Calculated properties

## ordered Cd₀.₇₅Hg₀.₂₅S₀.₅Te₀.₅ [P3m1]
N12 results
modulus of rigidity (Hill average): 15.03 GPa
Young's modulus (Voigt–Reuss–Hill average): 40.58 GPa
elastic constant C11: 65.81 GPa
elastic constant C12: 36.67 GPa
elastic constant C13: 30.73 GPa
elastic constant C33: 78.77 GPa

## SrSbAsO₆ [P312]
optPBE-vdW results
modulus of rigidity (Hill average): 51.22 GPa
Young's modulus (Voigt–Reuss–Hill average): 131.6 GPa
elastic constant C11: 232.8 GPa
elastic constant C12: 101.7 GPa
elastic constant C13: 51.33 GPa

## BeHg₃S₂Se₂ [Fmm2]
optPBE-vdW results
modulus of rigidity (Hill average): 17.95 GPa
Young's modulus (Voigt–Reuss–Hill average): 48.15 GPa
frequency of the highest optical mode at Γ in the computed cell: 516.4 cm^-1
E_mix (ref. Be₂SSe and Hg₂SSe, both P-4m2): 22.39 meV/atom
Hill-averaged Poisson ratio: 0.341
longitudinal sound speed in the polycrystalline material: 3.297 km s⁻¹

## ScAgPtZn [F-43m]
PET-OMat-S (machine-learned potential) results
modulus of rigidity (Hill average): 20.31 GPa
Young's modulus (Voigt–Reuss–Hill average): 57.53 GPa
elastic constant C11: 123.6 GPa
elastic constant C12: 109.6 GPa
elastic constant C44: 39.95 GPa
Hill-averaged Poisson ratio: 0.416

## BaSr₂CoSi₂O₈ [P-3m1]
rigid-ion Morse (force field) results
modulus of rigidity (Hill average): 46.13 GPa
Young's modulus (Voigt–Reuss–Hill average): 117.9 GPa
elastic constant C11: 151.5 GPa
elastic constant C12: 64.97 GPa
elastic constant C13: 36.04 GPa
elastic constant C33: 221.7 GPa

## Hg4S3Se [Pmm2]
PET-MAD-S 1.6 (machine-learned potential) results
modulus of rigidity (Hill average): 12.59 GPa
Young's modulus (Voigt–Reuss–Hill average): 34.94 GPa
Hill-averaged Poisson ratio: 0.388
longitudinal sound speed in the polycrystalline material: 3.020 km s⁻¹
shear sound speed (polycrystalline): 1.295 km s⁻¹
Debye temperature derived from elastic moduli: 145.2 K

## Pb₂CaAsBr₂Cl [P4/mmm]
PET-OMAD-S (machine-learned potential) results
modulus of rigidity (Hill average): 15.02 GPa
Young's modulus (Voigt–Reuss–Hill average): 39.55 GPa
elastic constant C11: 78.27 GPa
elastic constant C12: 20.74 GPa
elastic constant C13: 10.30 GPa
elastic constant C33: 85.28 GPa

## In₅N₂As₂Sb [R3m]
PET-OMAD-S (machine-learned potential) results
modulus of rigidity (Hill average): 18.56 GPa
Young's modulus (Voigt–Reuss–Hill average): 50.61 GPa
elastic constant C11: 85.20 GPa
elastic constant C12: 48.43 GPa
elastic constant C13: 43.33 GPa
elastic constant C33: 121.8 GPa

## Zr₂HfGeO₈ [I-4]
PET-OMAD-S (machine-learned potential) results
modulus of rigidity (Hill average): 61.60 GPa
Young's modulus (Voigt–Reuss–Hill average): 168.2 GPa
frequency of the highest optical mode at Γ in the computed cell: 730.5 cm^-1
E_mix (ref. ZrGeO₄ and ZrHfO₄, both I41/a): -11.06 meV/atom
Hill-averaged Poisson ratio: 0.366

## CuGe₂As₃ [Cc]
MACE-MPA-0 (machine-learned potential) results
modulus of rigidity (Hill average): 19.01 GPa
Young's modulus (Voigt–Reuss–Hill average): 51.08 GPa
Hill-averaged Poisson ratio: 0.344
longitudinal sound speed in the polycrystalline material: 3.867 km s⁻¹
shear sound speed (polycrystalline): 1.888 km s⁻¹
Debye temperature derived from elastic moduli: 223.7 K

## ordered InP₀.₆As₀.₄ [I-4m2]
PET-OMat-S (machine-learned potential) results
modulus of rigidity (Hill average): 28.81 GPa
Young's modulus (Voigt–Reuss–Hill average): 73.25 GPa
elastic constant C11: 98.39 GPa
elastic constant C12: 21.42 GPa
elastic constant C13: 40.71 GPa
elastic constant C33: 78.14 GPa

## Ga₄BAs₅ [I-4]
PET-MAD-S 1.6 (machine-learned potential) results
modulus of rigidity (Hill average): 52.69 GPa
Young's modulus (Voigt–Reuss–Hill average): 127.9 GPa
elastic constant C11: 133.3 GPa
elastic constant C12: 38.68 GPa
elastic constant C13: 49.76 GPa
elastic constant C33: 126.2 GPa